crystal & system & method & remark & transition-state level, with the zero of energy at the separated reactants [eV] & surface reaction barrier starting from the adsorbed state [eV] \\
\hline
amorphous SiO2 with 4.1×10¹⁴ OH/cm² & reaction O-H* + Hf(NMe2)4 → O-Hf(NMe2)3* + HNMe2 (Hf(NMe2)4 = tetrakis(dimethylamido)hafnium) at a full inhibitor layer of 1,3-diisopropylimidazol-2-ylidene (bound by IiPr + H* → C9H17N2*; 0.7 per nm²), simulation cell cross-section 1.45 nm² & ωB97M-V//r2SCAN+rVV10 & not checked against measurements; from a constrained structure, not a true saddle; one patch of a glass that a learned potential made; the slab has a lower form & -1.08 & 0.47 \\